LaBaNO (space group Pmc2$_1$) | HSE | theoretical largest eigenvalue gap in the neighborhood of the Fermi level 2.099 eV | theoretical gap between the highest occupied and lowest unoccupied levels 2.099 eV
Ga$_7$InP$_6$Sb$_2$ (space group Pm), neutral P-on-Sb antisite defect (P$_{\mathrm{Sb}}$) (next to 4 Ga), supercell of 32 atoms | HSE | theoretical largest eigenvalue gap in the neighborhood of the Fermi level 1.258 eV | theoretical gap between the highest occupied and lowest unoccupied levels 1.258 eV